Computed values

Task: estimate the r²SCAN result for CoSr₃ON₂ (space group P4/mmm).
Answer: ΔE_f -1.3 eV atom⁻¹

Q: What does r²SCAN+rVV10 give for mackinawite (FeS) (space group P4/nmm) (at 600 K)?
A: The cubic anharmonic force as a percentage of the harmonic force at classical thermal displacements is 29, the percentage share of four-phonon interactions in the scattering of heat-conducting phonons is 50 and the percent of lattice heat conduction due to interband phonon tunneling is 3.

Q: What does r²SCAN and HSE06 give for Gd3ScO6 (space group Cmc21)?
A: The effective e_33 along the optimum direction is 0.50 C/m2, the piezoelectric coefficient d_33 maximized over crystal orientation is 4.3 pC/N, the maximum shear piezoelectric charge constant is 8.8 pC/N, the absolute value of the hydrostatic piezoelectric modulus d_h is 0.5 pC/N, the max. longitudinal piezo voltage constant g is 29.3 mV m/N and the largest electromechanical coupling k_t² is 0.8 %.

Q: What does r²SCAN+U give for MgCoCr4O8 (space group F-43m)?
A: The mean on-site interatomic force constant (IFC) for Mg is 198 N/m, the mean on-site interatomic force constant (IFC) for Co is 194 N/m, the mean on-site interatomic force constant (IFC) for Cr is 379 N/m and the mean on-site interatomic force constant (IFC) for O is 243 N/m.